tetragonal FeMn₂Nb₃ (P4/mmm) by r²SCAN -> bulk modulus 212 GPa
Ba3LuB9O18 (P63/m) by r²SCAN -> bulk modulus 59 GPa
V5Ru6As (Immm) by r²SCAN -> bulk modulus 254 GPa
orthorhombic Al₃ZnY₂ (Fmmm) by r²SCAN -> bulk modulus 76 GPa
orthorhombic SnIn₂Pd₂ (Pmmn) by r²SCAN -> bulk modulus 100 GPa
tetragonal Ga₁₀FeLa₂ (I4/mmm) by r²SCAN -> bulk modulus 78 GPa
hexagonal Ce₃B₂O₆Cl₃ (P6₃/m) by r²SCAN+U -> bulk modulus 67 GPa
monoclinic C₇H₇BrN₂O (P2₁) by r²SCAN+rVV10 -> bulk modulus 14 GPa